First-principles data

| crystal | symmetry | system | theory | remark | result |
|---|---|---|---|---|---|
| Ni5Cu | P4/mmm | (101) facet, 7.2 Å thick film | LDA | - | WF 4.57 eV |
| Mg2SnZnO4 | Pm | neutral O vacancy (next to 1 Mg, 2 Sn and 1 Zn), 32-atom cell, from the pure elements | GGA-PBEsol | - | ΔE_f 3.84 eV |
| Ti3Fe5RuSiGe2 | Cm | - | HSE | - | Hill shear modulus 168.6 GPa; Hill-averaged Young's modulus 412.5 GPa; enthalpy of mixing ΔH_mix from the Imm2 end members Ti3Fe5RuSi3 and Ti3Fe5RuGe3 1.689 meV/atom; Poisson's ratio from the Hill-averaged bulk and shear moduli 0.223; polycrystalline longitudinal sound velocity 7.626 km/s; polycrystalline transverse sound velocity 4.551 km/s |
| TiCo8 | I4/mmm | (110) facet, 10.5 Å thick film | r²SCAN | doubtful | WF 4.25 eV |
| Mn2Al | I4/mmm | (110) facet, 9.7 Å thick film | GGA-PBEsol | - | density of electronic states g(E) within roughly 0.2 eV on either side of the Fermi level 0.855 states/eV per atom |
| AgCd2GaSe4 | I-42m | (100) surface, 6.0 Å film | HSE | - | EA 4.24 eV |
| Mn5Fe2 | C2/c | - | PET-OMat-S (machine-learned potential) | - | Hill shear modulus 106.9 GPa; Hill-averaged Young's modulus 260.3 GPa; Poisson's ratio from the Hill-averaged bulk and shear moduli 0.217; polycrystalline longitudinal sound velocity 5.847 km/s; polycrystalline transverse sound velocity 3.514 km/s; Debye temperature from elastic wave velocities 527.0 K |
| Fe6In2SnPb3 | Imm2 | - | HSE | not the ground state | ΔH_f 0.15 eV atom⁻¹ |
| La4As2TeS | Imma | Vac_La^{0} (next to 3 As, 1 S and 2 Te), 32-atom supercell | rMS-RPBEl | - | density of electronic states g(E) within roughly 0.4 eV on either side of the Fermi level 0.321 states/eV per atom |
| TiIr3 | P63/mmc | (0001) surface, 8.8 Å film | HSE | - | calculated band gap E_g 0.00 eV |
| Co3NiP4 | Pm | Fe_Co (site 1 of 3), 1 of 12 replaced | GAM | doubtful: it relaxed to a cell whose proportions differ from the given one's by over 8% | density of electronic states g(E) within roughly 0.4 eV on either side of the Fermi level 0.516 states/eV per atom |
| VGeO4 | I41md | - | mBEEF | - | directionally averaged hole effective mass (harmonic mean) 3.852 m_0; maximum site-projected spin moment 1.083 Bohr magnetons |